DFT results

K₄NpO₂(SO₄)₂Cl (#13) was studied in r2SCAN+U, where its energy above hull equals 0.0 meV/atom and its density equals 3.40 g/cm³.